Computed values

crystal & symmetry & case & theory & result \\
\hline
tetragonal YTiHfIr2 & I-4m2 & - & HSE06 & DOS within ~0.2 eV of EF 0.757 states/eV per atom \\
tetragonal NbPd & P4/nmm & - & LDA & DOS within ~0.2 eV of EF 0.800 states/eV per atom; mean carrier speed at the Fermi energy 3.645 10⁵ m/s; elastic constant C11 246.6 GPa; elastic constant C12 263.0 GPa; elastic constant C13 168.3 GPa; elastic constant C33 327.8 GPa \\
cubic IrRhZnAl & F-43m & (110) plane strained biaxially by -2.4%, remaining dimensions unchanged & OFR2 & DOS within ~0.2 eV of EF 0.236 states/eV per atom; mean carrier speed at the Fermi energy 9.444 10⁵ m/s; E(ε) − E(0) 29.14 meV atom⁻¹; average in-plane stress (tensile positive) -14.95 GPa \\
orthorhombic AuPd3In2 & Amm2 & keeping the AuAg3In2 lattice & HSE06 & DOS within ~0.2 eV of EF 0.346 states/eV per atom \\
tetragonal Ta2Cu3IrAl2 & P4mm & - & BEEF-vdW & DOS within ~0.2 eV of EF 0.469 states/eV per atom \\
tetragonal CaScPt2Zn & I-4m2 & - & BEEF-vdW & DOS within ~0.2 eV of EF 0.503 states/eV per atom \\
orthorhombic Sr2P & Pnnm & - & WC & DOS within ~0.2 eV of EF 0.923 states/eV per atom \\
orthorhombic Sc4Mo2AsTe & Cmmm & - & optB88-vdW & DOS within ~0.2 eV of EF 1.117 states/eV per atom \\
trigonal Lu2C & P-3m1 & - & WC & DOS within ~0.2 eV of EF 0.767 states/eV per atom; mean carrier speed at the Fermi energy 2.284 10⁵ m/s \\
orthorhombic TiIrSi2 & Pmn2_1 & - & PBEsol & DOS within ~0.2 eV of EF 0.522 states/eV per atom \\
orthorhombic ordered Sn0.25Ge0.75 & Cmcm & - & PBEsol & DOS within ~0.2 eV of EF 0.041 states/eV per atom \\
tetragonal Ti2FeIr2PdAl2 & P-4m2 & (001) plane strained biaxially by +2%, remaining dimensions unchanged & PBEsol & DOS within ~0.2 eV of EF 0.503 states/eV per atom; spin polarization near EF 36.90 %; maximum spin magnetic moment on a single atom 0.850 μB; E(ε) − E(0) 14.87 meV atom⁻¹; average in-plane stress (tensile positive) 8.067 GPa \\